## TiAlNb2C4 (P-1), neutral Al-on-Nb antisite, 32-atom cell, from the pure elements
r2SCAN meta-GGA results
formation energy: 2.36 eV

## Mn3Al10 (P63/mmc), Fe substituting for Mn, 1 in 6
r2SCAN meta-GGA results
lattice constant a: 7.493 Å
lattice constant c: 7.834 Å
mean distance from the doped site to its 12 nearest neighbours: 2.613 Å
change in volume per atom: -0.378 %